1. (110)-oriented tetragonal Ta$_{3}$Ru$_{4}$Al surface (space group P4/mmm), film thickness 10.8 Å: HSE theoretical energy gap 0.00 eV
2. tetragonal SrY$_{3}$In$_{4}$ (space group P4/mmm), neutral antisite strontium on the yttrium sublattice (site 3 of 3), simulation box of 32 atoms: HSE N(E) within ~0.4 eV of E$_{F}$ 0.472 states/eV per atom
3. tetragonal NiAl$_{8}$ (space group I4/mmm), silicon substitutional on aluminum (next to 11 Al and 1 Ni), site fraction 1/24: GGA-PBEsol (remark: doubtful) ΔE$_{sub}$ 0.19 eV
4. monoclinic ScZrCoSi$_{2}$ (space group C2/m), neutral vacant zirconium site, simulation box of 30 atoms: r²SCAN mean outward relaxation of the nearest neighbours around the defect -0.005 Å, maximum displacement of a host atom from its unrelaxed position 0.169 Å